Simulation summary

DFT-PBEsol predicts that the (010) Ba2SiO4 surface (#11) (5.7 Å film) has a surface energy γ of 0.53 J m-2.
DFT (r2SCAN) predicts that a neutral Ca interstitial in Ca3FeN3 (P63/m) (28-atom cell, from the pure elements) has an energy of formation of 0.98 eV.
DFT-PBEsol predicts that the (010) surface of InGa3N2As2 (Cm) (9.0 Å film) has an electron affinity of 4.39 eV.
DFT-PBEsol gives the v_Sc[0] defect (13-fold site) in AuRu2Sc3 (#123) (24-atom cell) a D(E) averaged from about 0.4 eV below to about 0.4 eV above EF of 0.512 states/eV per atom.
hybrid DFT (HSE06) gives BiNiAu (#216) a D(E) averaged from about 0.4 eV below to about 0.4 eV above EF of 0.339 states/eV per atom.
SevenNet-0 (machine-learned potential) gives the v_Se[0] defect (6-fold site) in Sn3Se4 (#166) (28-atom cell, Se-rich) (remark: doubtful: it includes the strain energy of another functional's geometry) an energy of formation of 0.89 eV.
DFT-PBEsol predicts that the v_O[0] defect (next to 2 Zr) in Zr2ScBa3O9 (#164) (30-atom cell, from the pure elements) has an energy of formation of 0.56 eV.
r2SCAN+rVV10 predicts that the Ga_Sn defect in SnHfS2Se2 (#164) (1 in 4) has a calculated largest gap near EF of 0.549 eV and a calculated energy gap between occupied and unoccupied states of 0.000 eV.
hybrid DFT (HSE06) predicts that a neutral Pd vacancy (12-fold site) in Pd5HgP (P4/mmm) (28-atom cell) has a D(E) averaged from about 0.4 eV below to about 0.4 eV above EF of 0.282 states/eV per atom.
MACE-MPA-0 (machine-learned potential) predicts that a neutral Zr vacancy (site 1 of 3) in Zr5N2 (P-1) (28-atom cell, N-rich) has an energy of formation of 1.58 eV.
DFT-PBEsol predicts that Pb substituting for Sc in Sc2CdSe4 (I41/amd) (1 in 8) has a calculated energy gap between occupied and unoccupied states of 0.000 eV.
hybrid DFT (HSE06) gives Mn substituting for V (site 1 of 3) in V6MoRu (P4/mmm) (1 in 24) a substitutional energy of 0.97 eV.
hybrid DFT (HSE06) gives the v_N[0] defect in FeMgCs2C6N6 (#225) (32-atom cell) a calculated energy gap between occupied and unoccupied states of 1.956 eV, a net spin magnetization integrated over the cell of 1 μ_B and a maximum site-projected spin moment of 0.485 μ_B.
DFT-PBEsol gives Sc6O3N2 (#12) a vL (polycrystal) of 8.577 km s⁻¹, a polycrystalline shear wave velocity of 5.117 km s⁻¹ and a Debye temperature from elastic constants of 736.5 K.
PBEsol+DMFT predicts that the Ge_Fe[0] defect in FeMn2Ge3 (#65) (36-atom cell) has a largest long-lived d-shell local moment in the paramagnetic state of 1.948 μ_B and a max. d-shell μ_inst of 2.584 μ_B.
PET-OMAD-S (machine-learned potential) predicts that Se substituting for Te (site 1 of 2) in Y4SiGeTe2 (P2/m) (1 in 8) has a substitutional energy of -0.66 eV.
DFT (r2SCAN) predicts that the (100) YSrSe2F surface (#129) (10.1 Å film) (remark: doubtful: it includes the strain energy of another functional's geometry) has a surface energy γ of 0.83 J m-2.
DFT-PBEsol predicts that WYN3 (#63) has a mean atomic volume of 13.3 Å3/atom.
DFT (r2SCAN) predicts that the Zn_Al defect (5-fold site) in Al8Ag3Y3 (#12) (1 in 16) has a substitutional energy of -0.17 eV.
DFT-PBEsol gives the Mg_Li defect in VLi2GeO5 (#129) (25% Mg) a net spin magnetization integrated over the cell of 3 μ_B and a maximum site-projected spin moment of 1.066 μ_B.
MS-B86bl predicts that the As_i[0] defect in AlGaAs2 (#6) (48-atom cell, from the pure elements) (remark: doubtful: it includes the strain energy of another functional's geometry) has an energy of formation of 3.54 eV.
hybrid DFT (HSE06) predicts that the (10-10) Al3RhMg2 surface (#194) (13.6 Å film) has a D(E) averaged from about 0.2 eV below to about 0.2 eV above EF of 0.318 states/eV per atom.
hybrid DFT (HSE06) predicts that the (001) surface of Ga4SiO8 (C2/m) (22.6 Å film) has an IP of 7.71 eV.
r2SCAN+D3(BJ) gives the Sn_Te defect (site 1 of 5) in In2Te5(I) (5% Sn) an average distance from the impurity site to the 3 nearest atoms of 2.903 Å and a relative change in mean atomic volume of -0.177 %.